Simulation summary

Crystal & Symmetry & Case & measured & Functional & Remark & Result \\
\hline
Fe$_3$Co & P4/mmm & neutral Fe vacancy defect, Fe-rich & - & r2SCAN & - & formation energy 2.0 eV \\
HgCd$_4$Ga$_2$Se$_8$ & P2 & - & - & r2SCAN+rVV10 & - & mass per unit volume 5.79 g/cm3; energy relative to competing phases 28 meV atom⁻¹; crystal binding energy relative to isolated atoms 2.89 eV per atom \\
LaNd$_2$Ir & Pnma & - & - & r2SCAN+rVV10 & - & E$_{form}$ -0.5 eV per atom \\
Bi$_{16}$HfZr$_7$O$_{40}$ & Cm & - & - & r2SCANh & - & magnetization M 0.0 μB/atom \\
ZrGa$_2$ & I4$_1$/amd & (118) facet & - & r2SCAN+rVV10 & - & surface formation energy 1.6 J/m2 \\
Tl2HgSnTe4 & I-42m & - & - & HSE06 with spin-orbit coupling where it matters, at 300 K & - & m*$_{DOS}$,h (HSE06) 0.63 m₀ \\
CaLaMgTaO$_6$ & Pc & - & - & the study of doping limits (r2SCAN+rVV10, against HSE06's band edges) & - & n-type doping limit (E$_{CBM}$ − E$_F$) 1.18 eV; E$_F$ − E$_V$ at the p-type doping limit 2.22 eV \\
MgFeTi(PO$_4$)$_3$ & R3c & - & - & r2SCAN+U & - & modulus of rigidity 65 GPa; elastic modulus 168 GPa \\
PbZrO$_4$ & I4$_1$/a & - & - & HSE06 & - & calculated smallest valence-to-conduction band separation at the same k-point 3.00 eV; calculated SOC-corrected band gap 3.02 eV \\
BaSr2Ca2F10 & I4/mmm & - & - & r2SCAN+U, scaled to measurement & - & Mn²⁺ emission energy (r2SCAN+U) 2.25 eV \\
Cd$_2$Sn$_2$AsP$_3$ & C2 & - & - & the study of doping limits (r2SCAN+rVV10, against HSE06's band edges) & - & n-type doping limit (E$_{CBM}$ − E$_F$) -0.39 eV; E$_F$ − E$_V$ at the p-type doping limit 0.09 eV; lower of the n-type and p-type doping limits -0.39 eV \\
RbYO2 & R-3m & - & - & an optimally tuned hybrid with spin-orbit coupling & - & calculated band-gap energy 6.1 eV \\
AgInMo$_2$O$_8$ & C2 & - & AgInMo2O8 (phase not stated): optical gap 2.25 eV (powder, nanostructure, hydrothermal nanosheets, from absorption edge, UV-vis diffuse reflectance) & HSE06 & - & calculated band-gap energy 1.2 eV \\
DyNiGe & Pnma & (101) facet & - & r2SCAN & on (101), C next to Dy, H to Dy and Ni & CH$_4$ dissociation barrier relative to the adsorbed molecule at the r2SCAN level 0.81 eV; dissociative adsorption barrier of gas-phase CH$_4$ (r2SCAN) 0.563 eV; r2SCAN energy of CH$_4$ fragments coadsorbed on neighboring sites 0.18 eV; r2SCAN TS energy for CH$_4$ dissociation relative to the gas-phase molecule and clean surface 0.56 eV \\
Y$_2$O$_2$Te & I4/mmm & (103) facet & - & r2SCAN & - & surface formation energy 0.8 J/m2 \\
Fe$_3$Ir & Fm$\bar{3}$m & - & - & r2SCAN & - & E$_{form}$ -0.2 eV per atom \\
Ca$_3$Ga$_3$N$_5$ & P$\bar{1}$ & - & - & HSE06 & - & calculated smallest valence-to-conduction band separation at the same k-point 2.92 eV \\
SrBiO3 & P21/c & interstitial C & - & r2SCAN & - & E$_{bind}$ (single C interstitial) 1.24 eV; change in cell volume induced by one extra carbon atom 36.0 Å³; change in total magnetic moment of the cell on adding one C atom 0.00 μ_B \\
RbYZnS$_3$ & Cmcm & - & - & an optimally tuned hybrid with spin-orbit coupling & - & calculated band-gap energy 4.5 eV \\
pyrochlore Sc$_2$Si$_2$O$_7$ & - & H interstitial & - & derived from HSE06, and from the study of a defect (r2SCAN, against HSE06's band edges) & - & formation energy of H⁺ with the Fermi level at the H donor level 2.80 eV \\
Hf$_3$NbO & Pm$\bar{3}$m & - & - & r2SCAN & - & E$_{form}$ -1.1 eV per atom \\
CuCdAlS$_3$ & C222$_1$ & - & - & derived from a search for surface states (r2SCAN) & may differ on a face or cut of like energy & fraction of the bulk semilocal band gap retained at the surface 100 % \\
Sc3BO6 & Cmc21 & - & - & r2SCAN & - & E$_{form}$ -3.5 eV per atom \\
Mn$_2$Co$_3$Ga & Immm & (001) facet & - & RPBE & on (001), next to Co and Mn & E$_a$(N$_2$(g) dissociative adsorption, RPBE) 1.15 eV; RPBE activation energy for N$_2$* dissociation 1.40 eV; transition-state energy E$_{TS}$ for dissociative adsorption of N$_2$ with the RPBE functional 1.155 eV \\